| Formula | System | Theory | Remark | Core-level Pd 3d5/2 binding energy (from the Fermi level, calibrated to one measured line) [eV] | Core-level Pd 3d5/2 binding-energy shift (relative to the substrate's own line) [eV] | Initial-state part of the Pd 3d5/2 shift (relative to the substrate's own line) [eV] | Final-state (screening) part of the Pd 3d5/2 shift (relative to the substrate's own line) [eV] |
|---|---|---|---|---|---|---|---|
| uncovered (111) face of palladium | surface Pd atom (bonded to 9 Pd, and to Cl of the adsorbate; level with the adsorbate-free surface's top heavy atom; one of 3 alike) beside reacted ClF3 (split into Cl (on Pd) and 3 × F (on Pd)), coverage 0.95 per nm² | r2SCAN ΔSCF on r2SCAN+rVV10 geometries | its lab check passed, but had no case like this; other products may be lower | 334.99 | -0.09 | -0.14 | 0.05 |